Calculated properties

crystal, case, method, remark, "min. E_seg, E(most stable segregation site) − E(most stable site in bulk Al) [eV]"
Ni-doped Σ5 (310)[001] symmetric tilt grain boundary in fcc Al, solute concentration per unit boundary area: 0.99 nm⁻², DFT-PBEsol, the same calculation in r2SCAN missed its lab check, -0.97